## Pu2Rb3Te6U (C2/m, no. 12)
r2SCAN+rVV10 results
electron mass (along b): 6.3 m_e
electron mass (along a): 7.8 m_e

## MgNiPtZr (F-43m, no. 216)
r²SCAN results
mean interband ε2 from 800 to 2500 nm: 53

## GaNaO8W2 (P2/c, no. 13)
r²SCAN results
energy of formation: -2.29 eV per atom

## CuAsSe2 (Pnma)
r2SCAN+rVV10 results
mean electron mass: 0.35 electron masses

## B2 GaNi (Pm-3m, no. 221)
r²SCAN results
states at the Fermi level per eV per atom of its element (Ni 3d): 0.48
states at the Fermi level per eV per atom of its element (Ga 4s): 0.045
states at the Fermi level per eV per atom of its element (Ga 4p): 0.22

## GaRh2Sc3 (P4/mmm, no. 123)
r²SCAN results
resistivity times mean free path along worst axis: 19.6 ×10⁻¹⁶ Ω m²

## H6MgNaRh (F-43m, no. 216)
r²SCAN results
volume: 8.7 Å³ per atom

## C7H9N (Fdd2, no. 43)
r2SCAN+rVV10 results
field gradient Vzz (N): -9.23 ×10²¹ V/m²
field gradient's asymmetry (N): 0.19
quadrupole coupling size (N): 4.56 MHz
highest NQR line (N): 3.64 MHz

## InOScY2 (P4/mmm, no. 123)
r²SCAN results
bulk modulus: 91 GPa

## CaMg2Sc (P4/mmm, no. 123)
r²SCAN results
states at the Fermi level: 0.73 per eV per atom

## ZnBeTe2 (I-42d)
r2SCAN+rVV10 results
electrons per atom (filled shells, Zn 3d): 10
band centre from the valence band top (filled shells, Zn 3d): -6.92 eV
electrons per atom (filled shells, Te 5s): 1.6
band centre from the valence band top (filled shells, Te 5s): -11.23 eV
electrons per atom (filled shells, Te 5p): 4.6
band centre from the valence band top (filled shells, Te 5p): -2.64 eV

## Ca2LaSe4Y (P2/m, no. 10)
r2SCAN+rVV10 results
reflectance (450 nm): 10 %
reflectance (550 nm): 9 %
reflectance (633 nm): 13 %
reflectance (650 nm): 14 %